Simulation summary

With DFT-PBEsol, we obtain for CaWS₄ in I4₁/a an onset energy of strong light absorption (abs. coeff. 10/μm) of 1.707 eV, a reflectance R at λ = 589 nm of 37.29 %, a real refractive index (589 nm) of 3.651, an imaginary refractive index (589 nm) of 1.287, a real refractive index (193 nm) of 1.353 and an imaginary refractive index (193 nm) of 1.552.

With GFN1-xTB (tight binding), we obtain for CuCl in F4̄3m (lattice fixed to that of CuBr) a polycrystalline Poisson's ratio ν (Hill average) of 0.254, a longitudinal wave velocity of the polycrystalline aggregate of 3.891 km s⁻¹, an aggregate shear-wave velocity VS of 2.234 km s⁻¹ and a ΘD (elastic) of 254.3 K. Experimentally, unstrained CuCl (sphalerite, F-43m) has a Debye temperature of 240 K (300 K). Experimentally, unstrained CuCl (zincblende, F-43m) has a Poisson's ratio of 0.396 (Hill average from single-crystal stiffnesses, ultrasonic pulse), a longitudinal speed of sound of 3.512 km/s (Hill average from single-crystal stiffnesses, ultrasonic pulse) and a transverse speed of sound of 1.456 km/s (Hill average from single-crystal stiffnesses, ultrasonic pulse).

Calculations on Ni₃Pd₃Ga₂ in Pmmm with HSEsol (remark: doubtful) yield a Voigt–Reuss–Hill shear modulus of 69.94 GPa, a Hill Young's modulus EH of 185.0 GPa, a polycrystalline Poisson's ratio ν (Hill average) of 0.322, a longitudinal wave velocity of the polycrystalline aggregate of 5.115 km s⁻¹, an aggregate shear-wave velocity VS of 2.619 km s⁻¹ and a ΘD (elastic) of 372.2 K.

With DFT-PBEsol, we obtain for CrAu₅ in C2/m (uniaxial strain ε = -1% along [001]) a magnetic moment of 0.00 μB/atom.

With PET-OMAD-S (machine-learned potential), we obtain for HfTaNbN₃ in P3m1 a ΔEf of -1.40 eV per atom.

Calculations on SrY₄Ag₅ in P4/mmm with hybrid DFT (HSE06) (remark: doubtful) yield a DOS within ~0.2 eV of EF of 0.559 states/eV per atom.

With DFT (r2SCAN), we obtain for Y₂Sn₃ in Cmcm a ΔEf of -0.56 eV per atom.

With PET-OMAD-S (machine-learned potential), we obtain for InAlPSb in P-4m2 a V/N of 26.9 Å³ per atom.

With HSE12s, we obtain for Sc₄HfTaCo₆ in I4/mmm a DOS within ~0.4 eV of EF of 0.418 states/eV per atom, an electron spin polarization in an energy window around EF of 17.86 % and a largest atomic spin magnetic moment of 1.801 μB.

Calculations on YGaCl₆ in R3̄ with DFT-PBEsol (remark: without LO-TO splitting) yield a highest phonon wavenumber at q = 0 (without LO–TO splitting) of 320 cm^-1.

With DFT-PBEsol, we obtain for MnCu3Zn4 in P4/mmm (-1.5% biaxial strain in the (100) plane) a V/N of 12.3 Å³ per atom.

With hybrid DFT (HSE06), we obtain for SrAsH in R3m (under biaxial strain of +1.5% in the (0001) plane, other dimensions fixed) a ⟨dNN⟩ of 1.963 Å, a smallest first-neighbour distance of arsenic of 1.545 Å and a longest As bond length in the first coordination shell of 1.545 Å.